As in place of one Ta atom 1.2 Å below the Si-terminated TaSi2(10-12) surface by rev-vdW-DF2 (remark: metastable, as the impurity lies lower away from the site) -> Δz of As from the topmost clean-surface atoms (positive outward) -0.99 Å, off-site relaxation distance of arsenic 0.59 Å, nearest-neighbor As–Si distance 2.65 Å, nearest-neighbor As–Ta distance 2.73 Å, Bader charge of the arsenic atom -0.35 e, maximum host-atom displacement 0.79 Å
As substituting for one Mo atom at a depth of 2.5 Å in Mo(111) by rev-vdW-DF2 -> Δz of As from the topmost clean-surface atoms (positive outward) -2.56 Å, off-site relaxation distance of arsenic 0.11 Å, nearest-neighbor As–Mo distance 2.48 Å, Bader charge of the arsenic atom -0.58 e, maximum host-atom displacement 0.08 Å
single As-for-Si substitution 2.3 Å deep in the Mo/Si-terminated (110) slab of tetragonal MoSi2 by rev-vdW-DF2 -> Δz of As from the topmost clean-surface atoms (positive outward) -2.24 Å, off-site relaxation distance of arsenic 0.02 Å, nearest-neighbor As–Mo distance 2.51 Å, nearest-neighbor As–Si distance 2.65 Å, Bader charge of the arsenic atom -0.44 e, maximum host-atom displacement 0.14 Å
As-doped stepped Rh(211) (one dopant atom on the Rh site 2.2 Å below the surface) by rev-vdW-DF2 -> Δz of As from the topmost clean-surface atoms (positive outward) -2.22 Å, off-site relaxation distance of arsenic 0.04 Å, nearest-neighbor As–Rh distance 2.55 Å, Bader charge of the arsenic atom 0.27 e, maximum host-atom displacement 0.05 Å
As substituting for one Al atom at a depth of 2.3 Å in Al-terminated θ-CuAl2(001) by rev-vdW-DF2 (remark: metastable, as the impurity lies lower away from the site) -> Δz of As from the topmost clean-surface atoms (positive outward) -2.20 Å, off-site relaxation distance of arsenic 0.09 Å, nearest-neighbor As–Cu distance 2.60 Å, nearest-neighbor As–Al distance 2.63 Å, Bader charge of the arsenic atom -0.86 e, maximum host-atom displacement 0.21 Å
As in place of one Si atom 3.4 Å below the Si/Ti-terminated TiSi(210) surface, axes b < c < a by rev-vdW-DF2 -> Δz of As from the topmost clean-surface atoms (positive outward) -3.31 Å, off-site relaxation distance of arsenic 0.07 Å, nearest-neighbor As–Si distance 2.50 Å, nearest-neighbor As–Ti distance 2.51 Å, Bader charge of the arsenic atom -1.36 e, maximum host-atom displacement 0.08 Å
arsenic incorporated at one lattice site of the silicon plane that terminates the (112) surface of tetragonal WSi2 by rev-vdW-DF2 -> Δz of As from the topmost clean-surface atoms (positive outward) 0.33 Å, off-site relaxation distance of arsenic 0.44 Å, nearest-neighbor As–Si distance 2.52 Å, nearest-neighbor As–W distance 2.72 Å, Bader charge of the arsenic atom -0.26 e, maximum host-atom displacement 0.26 Å
one arsenic atom incorporated on the nickel sublattice of NiAl at 1.4 Å below the aluminum-terminated (100) face by rev-vdW-DF2 (remark: metastable, as the impurity lies over 1 eV lower away from the site) -> Δz of As from the topmost clean-surface atoms (positive outward) -1.49 Å, off-site relaxation distance of arsenic 0.14 Å, nearest-neighbor As–Al distance 2.58 Å, nearest-neighbor As–Ni distance 2.64 Å, Bader charge of the arsenic atom -1.58 e, maximum host-atom displacement 0.27 Å